First-principles data

Formula & Space group & System & Theory & Remark & Result \\
\hline
monoclinic hafnium dioxide & P2_1/c & Al–Nb complex (AlHf–NbHf), most favourable atomic arrangement for each defect charge & HSE06 & the supercell may bias an open shell's anisotropy; not checked against measurements & strain derivative of the defect formation energy, dE_f/dε, for biaxial tension in the (001) plane, q = -1, E_F at the VBM 196 meV/%; dE^f/dε under [100] uniaxial tension, charge state -1, E_F = E_V 4 meV/% \\
cubic CaF2 (calcium fluoride) & Fm-3m & vacancy–F complex (Vac_{Ca}–F_{i}), most favourable atomic arrangement for each defect charge & DD-r²SCAN & the supercell may bias an open shell's anisotropy; not checked against measurements & strain derivative of the defect formation energy, dE_f/dε, for biaxial tension in the (001) plane, q = -2, E_F at the VBM -181 meV/%; strain sensitivity of the defect formation energy under [110] uniaxial tensile stress, signed minimum over orientations (q = -2, Fermi level at VBM) -70 meV/%; maximum strain derivative of the defect formation energy over orientations, uniaxial tension along [110], charge state -2, Fermi level at the VBM -30 meV/% \\
α-quartz germanium oxide & P3_121 & Al–vacancy complex (AlGe–VO), most favourable atomic arrangement for each defect charge & r2SCAN & the supercell may bias an open shell's anisotropy; not checked against measurements & strain derivative of the formation energy in charge state 0 under tensile biaxial strain in the (001) plane -17 meV/%; dE_f/dε for uniaxial stress ∥ [100] (ε > 0 in tension, q = 0, min. over orientations) -38 meV/%; rate of change of the formation energy with uniaxial-stress tensile strain along [100], q = 0, highest value over orientations 24 meV/% \\
alpha-aluminium oxide & R-3c & C–La complex (CAl–LaAl), most favourable atomic arrangement for each defect charge & HSE06 & the supercell may bias an open shell's anisotropy; not checked against measurements & strain derivative of the defect formation energy, dE_f/dε, for biaxial tension in the (001) plane, q = +2, E_F at the VBM -257 meV/%; strain sensitivity of the defect formation energy under [100] uniaxial tensile stress, signed minimum over orientations (q = +2, Fermi level at VBM) -128 meV/%; maximum strain derivative of the defect formation energy over orientations, uniaxial tension along [100], charge state +2, Fermi level at the VBM -25 meV/% \\
monoclinic zirconium oxide & - & N–Ta complex (NO–TaZr), most favourable atomic arrangement for each defect charge & DD-r²SCAN & the supercell may bias an open shell's anisotropy; not checked against measurements & strain derivative of the defect formation energy, dE_f/dε, for biaxial tension in the (001) plane, q = -1, E_F at the VBM 10 meV/%; dE^f/dε under [100] uniaxial tension, charge state -1, E_F = E_V -46 meV/% \\
bixbyite In2O3 & Ia-3 & Zn on In's site next to a vacancy of In, in its lowest form at each charge & r2SCAN & the supercell may bias an open shell's anisotropy; not checked against measurements & lower bound over defect orientations of the formation energy change per unit tensile biaxial strain in the (001) plane, charge -1, Fermi level at VBM -6 meV/%; upper bound over defect orientations of the formation energy change per unit tensile biaxial strain in the (001) plane, charge -1, Fermi level at VBM 67 meV/%; strain sensitivity of the defect formation energy under [110] uniaxial tensile stress, signed minimum over orientations (q = -1, Fermi level at VBM) -40 meV/%; maximum strain derivative of the defect formation energy over orientations, uniaxial tension along [110], charge state -1, Fermi level at the VBM 85 meV/% \\
cubic yttrium(III) oxide & Ia-3 & Ca–Hf complex (CaY–HfY), most favourable atomic arrangement for each defect charge & DD-r²SCAN & the supercell may bias an open shell's anisotropy; unreliable, as a carrier is only weakly bound; not checked against measurements & lower bound over defect orientations of the formation energy change per unit tensile biaxial strain in the (001) plane, charge -1, Fermi level at VBM 24 meV/%; upper bound over defect orientations of the formation energy change per unit tensile biaxial strain in the (001) plane, charge -1, Fermi level at VBM 34 meV/%; strain sensitivity of the defect formation energy under [110] uniaxial tensile stress, signed minimum over orientations (q = -1, Fermi level at VBM) -5 meV/%; maximum strain derivative of the defect formation energy over orientations, uniaxial tension along [110], charge state -1, Fermi level at the VBM 27 meV/% \\
low quartz (silicon dioxide) & - & Hf–Hf complex (HfSi–HfSi), most favourable atomic arrangement for each defect charge & r2SCAN & the supercell may bias an open shell's anisotropy; depends on the cell's size; not checked against measurements & strain derivative of the defect formation energy, dE_f/dε, for biaxial tension in the (001) plane, q = +1, E_F at the VBM -92 meV/%; strain sensitivity of the defect formation energy under [100] uniaxial tensile stress, signed minimum over orientations (q = +1, Fermi level at VBM) -66 meV/%; maximum strain derivative of the defect formation energy over orientations, uniaxial tension along [100], charge state +1, Fermi level at the VBM 3 meV/% \\
orthorhombic Si2N2O (disilicon dinitride oxide) & Cmc2_1 & N–N complex (NO–NO), most favourable atomic arrangement for each defect charge & r2SCAN & the supercell may bias an open shell's anisotropy; not checked against measurements & strain derivative of the defect formation energy, dE_f/dε, for biaxial tension in the (001) plane, q = +1, E_F at the VBM -141 meV/%; dE^f/dε under [100] uniaxial tension, charge state +1, E_F = E_V 14 meV/% \\
cassiterite (stannic oxide) & - & substitutional Co impurity at the Sn site (CoSn), most favourable atomic arrangement for each defect charge & DD-r²SCAN & the spin is unsure; the supercell may bias an open shell's anisotropy; not checked against measurements & strain derivative of the defect formation energy, dE_f/dε, for biaxial tension in the (001) plane, q = +1, E_F at the VBM 169 meV/%; dE^f/dε under [100] uniaxial tension, charge state +1, E_F = E_V 34 meV/% \\